Computed values

Formula & Symmetry & Case & Functional & Result \\
\hline
monoclinic HfSn$_2$TiS$_8$ & C2/m & +3.6% biaxial strain in the (001) plane, other dimensions held & optPBE-vdW & strain energy per atom 16.70 meV/atom; mean in-plane stress σ$_∥$ (positive = tensile) 3.082 GPa \\
hexagonal tungsten silicide & P6$_2$22 & -1.6% uniaxial strain along [1-100] & r2SCAN meta-GGA & strain energy per atom 4.676 meV/atom; uniaxial normal stress (compression negative) -7.116 GPa \\
Sc2SiSe & R-3m & +3% uniaxial strain along [11-20], other dimensions held & SevenNet-0 (machine-learned potential) & strain energy per atom 5.775 meV/atom; uniaxial normal stress (compression negative) 2.943 GPa \\
orthorhombic Ba$_2$GaSe & Cmcm & +3% shear strain between [100] and [001] & PET-MAD-S 1.6 (machine-learned potential) & strain energy per atom 3.029 meV/atom; shearing stress 0.862 GPa \\
hexagonal chromium disilicide & - & +2% uniaxial strain along [11-20] & SCAN+rVV10 & strain energy per atom 5.283 meV/atom; uniaxial normal stress (compression negative) 7.474 GPa \\
MnFeCo3Ni3 & Cccm & +2% biaxial strain in the (001) plane, other dimensions held & MEAM (force field) & strain energy per atom 11.54 meV/atom; mean in-plane stress σ$_∥$ (positive = tensile) 7.834 GPa \\
tetragonal Sc$_2$Ni$_4$AlSi$_3$ & P-4m2 & +1.12% shear strain between [110] and [001] & PET-MAD-S 1.6 (machine-learned potential) & strain energy per atom 0.322 meV/atom; shearing stress 0.727 GPa \\
trigonal InGa$_7$Te$_2$Se$_6$ & P3m1 & +1.6% biaxial strain in the (0001) plane & PET-OMat-S+D3(BJ) (machine-learned potential) & strain energy per atom 3.757 meV/atom; mean in-plane stress σ$_∥$ (positive = tensile) 1.389 GPa \\